Calculated properties

formula; case; theory; remark; computed band gap (counting any defect levels) [eV]
rs-AlN with 8.33 cation% Y; unstressed, disorder represented by a single Al44Y4N48 quasirandom cell; HSE06 on r²SCAN+rVV10 geometries; this method missed its lab check; 4.13